Calculated properties

compound  case  functional  remark  Bader partial charge on the aluminum atom [e]  net Bader charge of all ligands [e]  Δz of the Al atom (positive outward) [Å]  number of unbroken bonds between the Al atom and the surface
α-AlF₃(01-12) carrying one AlF₃ adspecies  added Al atom (originally bonded to 5 F) carrying 3 OH (the surface has 3 F fewer), surface area of 1.92 nm² per cell  r2SCAN+rVV10  a state is an ion pair, not a neutral adsorbed molecule  2.60  -2.55  0.15  0